Simulation summary

hexagonal CaAuSb (P63mc), (11-20) slab, t_film = 9.3 Å; DFT (PBEsol); ionization energy 3.65 eV
orthorhombic In3GaAlSb5 (Imm2), (100) slab, t_film = 6.8 Å; DFT-LDA; ionization energy 4.71 eV